Calculated properties

Ga3≡N• dangling bond near the SiO2/polar GaN interfaces, 0.9 Å into the GaN from interface 2, the N face, (000-1), of GaN against SiO2, total charge 0, reaction: N• + H2 → N-H + H by DFT (r2SCAN) (remark: one path at one site in one model; not checked against measurements) => energy change of the reaction (products minus reactants) -0.35 eV
nickel monoaluminide (NiAl) [Pm-3m], [001]-oriented step edge on the (110) face, unreconstructed single-layer step, vicinal (430) surface, terrace width 14.2 Å, most stable edge termination in PBEsol at mid-range chemical potentials, lowest-coordinated atom Al (CN 8), 0.5 excess Al atoms per period relative to bulk and terraces, averaged over Ni atoms with CN 10 (cutoff 2.98 Å) by DFT (PBEsol) => atomic shift from the bulk-truncated position perpendicular to the vicinal plane (positive toward the vacuum) -0.13 Å, average change from bulk in the lengths of bonds to neighboring atoms -1.8 %, centroid of the occupied d-projected DOS with respect to EF -2.03 eV